First-principles data

formula; space group; functional; remark; formation enthalpy [eV/atom]
TaRh; P4/mmm, #123; HSE06; doubtful: it includes the strain energy of another functional's geometry; -0.6
Ti2AlC; R3m, #160; r²SCAN; -; -0.8
As2SbTe3; P-3m1; MS0; doubtful: it includes the strain energy of another functional's geometry; 0.0
Sb3Te4; P63/m, #176; r²SCAN; -; 0.1
La2Au3Al4Ge; P-4m2; LDA; doubtful: it includes the strain energy of another functional's geometry; -0.8
HfMo3C2N2; C2/m, #12; HSE06; -; -0.4
Mo2VSi2; P4/mbm, #127; SCAN+rVV10; -; -0.3
Li4NiPtSe4; Cm, #8; r²SCAN; doubtful: it includes the strain energy of another functional's geometry; -0.9
Si13C; Imm2; MACE-MPA-0 (machine-learned potential); -; 0.1
Hf3Mn2Ag; P4/mmm, #123; OFR2; -; -0.2
Mn5Al; Cmmm, #65; LDA; doubtful: it includes the strain energy of another functional's geometry; -0.1
Cr3NbHf2N6; P3m1; PET-OMat-S (machine-learned potential); -; -1.0